{"formula": "gas-phase ion-pair formation e⁻ + GaMe(NMe2) → Ga(NMe2)⁺ + CH3⁻ + e⁻", "xc": "ωB97M-V//ωB97X-D3(BJ)", "remark": "not checked against measurements", "0 K thermochemical threshold energy [eV]": 8.38}
{"formula": "amorphous indium zinc oxide with an atomic In:Zn ratio of 1:3", "case": "O atom (bonded to 1 In and 3 Zn; 3.11 Å from the defect) at interstitial H (charge -1; as H on metal; nearest metals Zn at 1.6 Å, Zn at 1.7 Å, In at 2.7 Å, Zn at 2.7 Å and In at 2.8 Å)", "xc": "DFT (r2SCAN)", "remark": "such values missed their lab check; a learned potential made the glass; usually not the lowest form at this charge; the sign means little, as η is near 1", "nuclear quadrupole coupling constant C_Q of ¹⁷O [MHz]": 3.00, "electric-field-gradient (EFG) asymmetry η": 0.95}
{"formula": "C54 TiSi₂(001)-on-C54 TiSi₂(001) contact with 11.9 × 10¹⁴ atoms cm⁻² of interfacial nitrogen", "case": "stack given bottom-up, no twist between close-packed rows, shortest axis a, longest axis c", "xc": "r2SCAN + Landauer transport", "remark": "this method missed its lab check on sharp joins of pure metals; an idealized interface", "resistance-area product [fΩ m²]": 3.51, "average probability of electron reflection [%]": 65.4, "ballistic Landauer conductance per unit area [×10¹⁵ S/m²]": 0.1864}
{"formula": "gas-phase reaction HN(CH3)2 + Si(O)(OSiH3)3 → CH3NHCH2 + Si(OH)(OSiH3)3", "case": "second reactant: a molecular model of a non-bridging oxygen, which is an Si-O radical; surface modeled: silica", "xc": "r2SCAN-D4//ωB97X-D3(BJ)", "remark": "not checked against measurements", "298 K reaction enthalpy [kJ/mol]": -124.8}
{"formula": "Si-Si bond breaking by H2O with the aid of F⁻(aq) for silicon modeled as a SiH₂(SiH₃)-SiH₃ cluster", "case": "3 additional explicit water molecules, 1 M etchant, direct pathway without adduct formation", "xc": "ωB97M-V/SMD//B3LYP-D4", "remark": "this method missed its lab check; rough, as its top isn't a saddle", "ΔG‡ component at 25 °C from the electronic energy in vacuum [kJ/mol]": 15.6, "continuum solvation contribution to ΔG‡ at 25 °C [kJ/mol]": 47.6, "zero-point component ΔE_ZPE of the Gibbs activation energy at 25 °C [kJ/mol]": -2.6, "thermal contribution to the activation enthalpy (excluding zero-point energy) at 25 °C [kJ/mol]": 0.6, "entropic barrier −TΔS‡ at 25 °C [kJ/mol]": 48.5}
{"formula": "the aqueous cleavage of the Si-Si bond of SiH2(OH)-SiH2PH2 (a cluster model of phosphorus-doped silicon) by water", "case": "3 further explicit waters, in pure water, an alternative to the lowest path found, associative path", "xc": "PBE0-D3(BJ)/SMD//B3LYP-D4", "remark": "this method missed its lab check", "ΔG‡ at 25 °C (maximum rise in G from the reactants or any prior minimum) [kJ/mol]": 99.4}
{"formula": "a free-standing (001) film of 6 cation layers cut from polar orthorhombic (Pca21) HfO2", "case": "polar axis c, 1×2 cell, with 1 × (O²⁻ added on the positive face and O²⁻ taken off on the negative face) per 52 Å² cell", "xc": "r2SCAN on r2SCAN+rVV10 geometries", "remark": "not checked against measurements; rough, as the bare film leaves this phase", "E(film with charges on its faces) − E(bare film), per charge pair [eV]": 3.172}
{"formula": "gas-phase dissociative ionization e⁻ + TaCl4(dmp) → TaCl3(dmp)⁺ + Cl + 2 e⁻", "case": "dmp: 3-dimethylaminopropyl", "xc": "PBE0-D3(BJ)//ωB97X-D3(BJ)", "remark": "not checked against measurements", "0 K thermochemical threshold energy [eV]": 9.80}
{"formula": "GeH₄ on unpassivated, bare Rh(111)", "case": "coverage 1.01 per nm², reacted: split into GeH (on Rh) and 3 × H (on Rh), 3 Ge-H bonds opened", "xc": "rev-vdW-DF2", "remark": "the same calculation in r2SCAN+rVV10 missed its lab check", "reactive chemisorption energy, gas-phase reference (negative = exothermic) [eV]": -3.63}
{"formula": "isolated Mo⁰–Pt⁰ atom pair", "case": "most stable electronic state found within the spin-unrestricted approach", "xc": "scalar-relativistic r2SCAN", "⟨S**2⟩ at r = 0.8 Å": 6.04, "⟨S**2⟩ at r = 0.9 Å": 6.03, "⟨S**2⟩ at r = 1 Å": 6.03, "⟨S**2⟩ at r = 1.1 Å": 6.02, "⟨S**2⟩ at r = 1.2 Å": 6.01, "⟨S**2⟩ at r = 1.3 Å": 6.01}
{"formula": "gaseous SnO", "case": "name: tin monoxide", "xc": "binary-encounter-Bethe (BEB) theory on Hartree-Fock orbitals with an ωB97M-V threshold", "remark": "its ionization threshold is unsure", "σ_max (total electron-impact ionization) [Å²]": 5.71}
{"formula": "gaseous Ru(allyl)I", "case": "name: (allyl)iodoruthenium", "xc": "ωB97M-V//ωB97X-D3(BJ)", "remark": "the singlet is spin-contaminated, so the true gap is probably about twice this", "singlet–triplet electronic energy gap (ES − ET) [eV]": 0.34}
{"formula": "gaseous W(PH3)", "case": "name: (phosphine)tungsten", "xc": "PBE0-D3(BJ)//ωB97X-D3(BJ)", "remark": "a ground state's spin is unsure; the neutral has a lower form", "electronic energy of the septet state with respect to the quintet state [eV]": -0.25}
{"formula": "reaction 3 MoO2Br2(g) + 4 SiHCl3(g) + 4 H2(g) → MoSi2(s) + 2 MoOBr3(g) + 2 SiCl4(g) + 4 HCl(g) + 4 H2O(g)", "xc": "r2SCAN+rVV10//rev-vdW-DF2", "remark": "this method missed its lab check, putting depositions too far uphill", "reaction energy without zero-point or thermal corrections [eV]": 1.52, "reaction Gibbs energy at 200 °C with all gaseous species at partial pressures of 1 bar [eV]": 1.33, "reaction Gibbs energy at 300 °C with all gaseous species at partial pressures of 1 bar [eV]": 1.15, "reaction Gibbs energy at 400 °C with all gaseous species at partial pressures of 1 bar [eV]": 0.98}
{"formula": "defect complex of Hf_Zn and H near the interface of amorphous HfO₂ on amorphous InGaZn₄O₇", "case": "in the amorphous InGaZn₄O₇, 2.1 Å away from interface 1", "xc": "HISS", "remark": "one site in one model; shallow levels aren't counted", "stable charge state across the a-InGaZn₄O₇ band gap [e]": 3}
{"formula": "the gas-phase reaction Ge(vinyl)4 → GeH(vinyl)3 + C2H2", "xc": "transition-state theory on CCSD(T)//PBE0-D3(BJ)", "remark": "not checked against measurements; a lower saddle may have been missed", "log10 of the first-order rate coefficient at the high-pressure limit, in s⁻¹, at 200 °C": -27.8, "log10 of the first-order rate coefficient at the high-pressure limit, in s⁻¹, at 300 °C": -20.6, "log10 of the first-order rate coefficient at the high-pressure limit, in s⁻¹, at 400 °C": -15.5}
{"formula": "Ru (0001), bare", "case": "reaction Mo(NMe2)4 → Mo(NMe2)3* + NMe2* (Mo(NMe2)4 = tetrakis(dimethylamido)molybdenum), 1.01 nm² surface unit cell", "xc": "RPBE//r2SCAN+rVV10", "remark": "not checked against measurements", "E(adsorbed products) − E(separated reactants) [eV]": -0.85}
{"formula": "W (110), bare", "case": "reaction [C2H5O]* + Hf(MeCp)2Me(OMe) → Me* + [C2H5O]Hf(MeCp)2(OMe) (Hf(MeCp)2Me(OMe) = methoxo(methyl)bis(methylcyclopentadienyl)hafnium) at a full inhibitor layer of ethanol (bound by EtOH → C2H5O* + ½ H2; 6.7 per nm²), 1.48 nm² surface unit cell", "xc": "r2SCAN+rVV10", "remark": "not checked against measurements", "E(adsorbed products) − E(separated reactants) [eV]": -0.42}
{"formula": "the gas-phase dissociative ionization e⁻ + InF → In + F⁺ + 2 e⁻", "xc": "ωB97M-V//ωB97X-D3(BJ)", "remark": "not checked against measurements", "0 K thermochemical threshold energy [eV]": 22.78}
{"formula": "amorphous InGaZnO4 of low density (4.75 g/cm³)", "case": "O atom (bonded to 2 In and 2 Zn; 3.58 Å from the defect) at an O vacancy holding one H (charge -1; as H on metal; the missing O was bonded to 2 In, 1 Ga and 1 Zn; nearest metals Zn at 2.1 Å, Ga at 2.2 Å, In at 2.6 Å, Ga at 3.2 Å and In at 3.2 Å)", "xc": "DFT (r2SCAN)", "remark": "not checked against measurements; a learned potential made the glass; it may ionize in a larger cell; metals trap two of the electrons, and in HSE06 such forms are almost never as stable as charge +1; includes a lasting rearrangement of the glass; without the cell's charged background, about 0.2 eV higher per unit of positive charge; with the core hole its sign may differ", "O 1s XPS binding energy shift (initial-state approximation) referenced to the mean of all O sites in the defect-free film [eV]": -0.12, "initial-state oxygen 1s core-electron binding energy minus that of the same atom without the defect [eV]": 0.07}
{"formula": "gaseous AsMe3", "case": "name: trimethylarsine", "xc": "binary-encounter-Bethe (BEB) theory on Hartree-Fock orbitals with an ωB97M-V threshold", "remark": "not checked against measurements", "Maxwellian-averaged ionization rate coefficient at an electron temperature of 2 eV [m³/s]": 5e-16, "Maxwellian-averaged ionization rate coefficient at an electron temperature of 3 eV [m³/s]": 3.4e-15, "Maxwellian-averaged ionization rate coefficient at an electron temperature of 5 eV [m³/s]": 2e-14, "Maxwellian-averaged ionization rate coefficient at an electron temperature of 10 eV [m³/s]": 9.6e-14}
{"formula": "bare (0001)-oriented cobalt surface", "case": "surface Co atom (bonded to 9 Co, and to C of the adsorbate; 0.2 Å above the adsorbate-free surface's top heavy atom; one of 2 alike) beside reacted W(CO)6 (split into C5O5W (on Co) and CO (on Co)), θ = 1.19 nm⁻²", "xc": "PBEsol ΔSCF on r2SCAN+rVV10 geometries", "remark": "its lab check passed, but had no case like this; other products may be lower; about the mean of a spin-split line", "Co 2p3/2 BE shift from the substrate signal [eV]": -0.21}
{"formula": "the gas-phase ligand exchange WF6 + SiH2Cl2 → WClF5 + SiH2ClF", "xc": "transition-state theory with Eckart tunneling on ωB97M-V//ωB97X-D3(BJ)", "remark": "not checked against measurements", "log10 of the high-pressure-limit rate constant (cm³ molecule⁻¹ s⁻¹) at 100 °C": -31.8, "log10 of the high-pressure-limit rate constant (cm³ molecule⁻¹ s⁻¹) at 200 °C": -28.2, "log10 of the high-pressure-limit rate constant (cm³ molecule⁻¹ s⁻¹) at 300 °C": -25.8, "log10 of the high-pressure-limit rate constant (cm³ molecule⁻¹ s⁻¹) at 400 °C": -24.1}
{"formula": "amorphous In-Ga-Zn-O (In:Ga:Zn = 1:1:4)", "case": "Zn atom (bonded to 4 O at 1.90 to 2.08 Å), quenched structure 3, no defects", "xc": "LAK on r2SCAN geometries", "remark": "such values missed their lab check; a learned potential made the glass", "⁶⁷Zn quadrupolar coupling constant C_Q [MHz]": 21.1}
{"formula": "interstitial H near the interface of amorphous Hf0.5Zr0.5O2 on amorphous SiO2", "case": "1.3 Å into the amorphous SiO2 from interface 1, bonded to 1 O at charge +1, bonded to 1 Si at charge -1", "xc": "TASK", "remark": "one site in one model; a metastable level in HSE06; the H stays a proton, with its electrons on the stack's own atoms; the same calculation in HSE06 missed its lab check", "Fermi level above the amorphous Hf₀.₅Zr₀.₅O₂ VBM at which charge states +1 and 0 have equal formation energy [eV]": 4.98}
{"formula": "amorphous Al₂O₃ with a surface OH density of 7.2 nm⁻²", "case": "Si atom (bonded to 4 I, and to O of the surface) of intact adsorbed SiI4, θ = 0.90 nm⁻²", "xc": "r2SCAN on r2SCAN+rVV10 geometries", "remark": "one small patch, and a learned potential made the glass; the surface is metastable, as it has a lower form; at best metastable, as a reacted form is lower", "initial-state Bader charge of Si (no core hole) [e]": 1.96, "Q_Bader of Si (final state, incl. core-hole charge) [e]": 0.83, "extra electrons in the adsorbate's Bader volumes with the core hole relative to the ground state (overestimate of charge transfer)": 0.25}
{"formula": "amorphous TiO2 with 4.1 OH per nm²", "case": "reaction O-H* + Ru(EtCp)2 → O-Ru(EtCp)* + EtCpH (Ru(EtCp)2 = bis(ethylcyclopentadienyl)ruthenium) at a full inhibitor layer of acetic acid (bound by AcOH + OH* → C2H3O2* + H2O; 4.1 per nm²), less one molecule per cell,, 1.46 nm² cell, gas at 10 Pa", "xc": "transition-state theory on rev-vdW-DF2//r2SCAN+rVV10", "remark": "not checked against measurements; an unconfirmed saddle; one patch of a glass that a learned potential made; the separated products may be too high; with estimated vibrations", "log10(r_net / s⁻¹) per site at 150 °C, competing reactions neglected": -15.3, "log10(r_net / s⁻¹) per site at 250 °C, competing reactions neglected": -13.1, "log10(r_net / s⁻¹) per site at 350 °C, competing reactions neglected": -11.0}
{"formula": "TMIn adsorbed on the clean Cu(100) surface", "case": "coverage 0.99 per nm², reacted: split into InCH3 (on Cu) and 2 × CH3 (on Cu), 2 In-C bonds opened", "xc": "r2SCAN+rVV10", "nonlocal vdW term of the adsorption energy [eV]": -0.59}
{"formula": "gaseous GaCpCl2⁻", "case": "doublet, rearranged, anion of: dichloro(cyclopentadienyl)gallium", "xc": "ωB97X-D3(BJ)", "ZPE [eV]": 2.312}
{"formula": "amorphous HfO₂ layer between (001)-oriented TiN electrodes with an added O coverage of 5.2 nm⁻²", "case": "the stack's interface 2", "xc": "DFT (r2SCAN)", "remark": "one small model of the interface; the same calculation in HSE06 failed its lab check", "metal/oxide electron barrier height [eV]": 2.60}
{"formula": "B at the coincidence boundary between Ru (0001) and WC-prototype TaN (0001) terminated by N", "case": "one impurity atom per 1.01 nm², near-coincidence match of 16:13 surface cells, in-plane rotation 13.9°, misfit accommodated by straining TaN 2.2% and 2.2%", "xc": "RPBE", "remark": "the same calculation in r2SCAN missed its lab check; an idealized interface, with no sites tried inside the TaN; the fracture surfaces are metastable", "Rice-Wang ΔW_sep per solute, solute retained on the cleaved Ru surface (< 0 embrittling) [eV]": -0.30}
{"formula": "Se on Pt's site in free-standing monolayer 1T-PtSe2", "xc": "dielectric-dependent range-separated hybrid r2SCAN", "equilibrium charge state at midgap [e]": 0.00, "most positive stable charge state [e]": 1, "minimum stable defect charge q_min [e]": 0.00}